Simulation summary

clean Si-Co-Si trilayer-terminated CoSi₂(111), O atom (bonded to C; one of 5 alike) of intact adsorbed Mo(CO)6, coverage = 0.91/nm2 by r²SCAN ΔSCF on r²SCAN+rVV10 geometries (remark: not checked against measurements; at best metastable, as a reacted form is lower) => core-level O 1s binding-energy shift (relative to O bonded to C in gaseous hexacarbonylmolybdenum, after adding the adsorbate-free surface's work function) -1.19 eV, initial-state part of the O 1s shift (relative to O bonded to C in gaseous hexacarbonylmolybdenum, after adding the adsorbate-free surface's work function) 0.72 eV, final-state (screening) part of the O 1s shift (relative to O bonded to C in gaseous hexacarbonylmolybdenum, after adding the adsorbate-free surface's work function) -1.91 eV
NH₂_ads → NH_ads + H_ads on silicon-terminated tetragonal MoSi₂(112) by optB88-vdW//rev-vdW-DF2 (remark: not checked against measurements) => reaction energy (each species adsorbed separately) -0.15 eV
the product complex of the gas-phase ligand exchange ZnCl2 + AlH(CH3)2 → ZnHCl + Al(CH3)2Cl, singlet by ωB97M-V//ωB97X-D3(BJ) (remark: not checked against measurements) => enthalpy at 298 K relative to the separated reactants -171.3 kJ/mol
cubic BAs (space group F-43m), Y on B's site, neutral, Y relaxed off the site, like an interstitial beside a vacancy, 1e20 defects/cm³ by r²SCAN + T-matrix and Boltzmann transport (remark: this method missed its lab check) => reduction of the lattice thermal conductivity at 300 K 94 %, added thermal resistivity at 300 K 10 m K/kW
Si-doped InP (F-43m, 6.25% of P sites substituted, 1.2×10²¹ cm⁻³), ordered neutral dopants, r2SCAN+rVV10 lattice parameters of the pristine host, spin-orbit coupling neglected by r2SCAN meta-GGA (remark: not checked against measurements) => spectral weight kept by the unfolded band (at the Fermi surface) 68 %, share of the band on Si (at the Fermi surface) 11 %, share of the band on the replaced atom before doping (at the Fermi surface) 4.6 %
clean tungsten (110) surface, ZrCl4 adsorbed on a full inhibitor layer of butanethiol (bound by BuSH → C4H9* + S* + ½ H2; 2.7 per nm²), supercell area of 1.48 nm² by transition-state theory on r²SCAN+rVV10 (remark: not checked against measurements; with estimated vibrations) => Arrhenius activation energy of molecular desorption (250 °C) 0.82 eV, log10 of the prefactor of molecular desorption in s⁻¹ (250 °C) 17.7, log10 of the rate constant of molecular desorption in s⁻¹ (150 °C) 7.8, log10 of the rate constant of molecular desorption in s⁻¹ (250 °C) 9.7, log10 of the rate constant of molecular desorption in s⁻¹ (350 °C) 11.0
non-crystalline In-Ga oxide of metal composition In:Ga = 1:1, O atom (neighbours Ga at 1.88 Å (which has 4 O), In at 2.05 Å (5 O), In at 2.23 Å (6 O); 2.46 Å from the defect) at an O vacancy (charge +1; the missing O was bonded to 1 In and 2 Ga; nearest metals Ga at 1.7 Å, Ga at 2.0 Å, In at 2.3 Å, In at 3.5 Å and In at 3.5 Å) by HSE06 on r²SCAN geometries (remark: not checked against measurements; a learned potential made the glass; this form is never the stable one in HSE06) => isotropic ¹⁷O hyperfine coupling -62.7 MHz, principal ¹⁷O hyperfine value (smallest in size) -52.1 MHz, principal ¹⁷O hyperfine value (middle in size) -52.8 MHz, principal ¹⁷O hyperfine value (largest in size) -83.3 MHz
monoclinic hafnium dioxide, Co atom occupying a Hf lattice site (CoHf), charge -1, spin 2, about C1 symmetry, nucleus: Co with 5 O at 1.92 to 2.26 Å, part of the defect and with the most spin by r²SCAN on HSE06 geometries (remark: not checked against measurements; the sign means little, as η is near 1) => quadrupole coupling eQVzz/h of ⁵⁹Co 156 MHz